Calculated properties

According to r2SCAN+U+rVV10, triclinic SrFe₂(P₂O₇)₂ (#2) has a magnetization M of 0.00 μB per atom.

According to r2SCAN+rVV10, monoclinic MgCd₂Te₃ (#9) has a cell volume per atom of 34.2 Å^3/atom.

According to r2SCAN+rVV10, the (101̄) surface of triclinic SbTe₂F₆ (#2) has a valence band maximum below the vacuum level of 7.05 eV.

According to r²SCAN, the (101̄0) surface of trigonal SrSi₄O₉ (#150) has a specific surface energy of 1.35 J m-2.

At the r²SCAN level, monoclinic Pr₂PtZn (#11) shows a formation enthalpy of -0.77 eV/atom.

According to HSE, triclinic Ca₄HfN₄ (#2) has a calculated electronic band gap of 2.17 eV.

According to r²SCAN, tetragonal Mg₂Ag₅Ga₃ (#123) has a magnetization M of 0.00 μB per atom.

At the r²SCAN level, the (202̄1) surface of hexagonal CaRh₃B₂ (#191) shows a workfunction of 3.64 eV.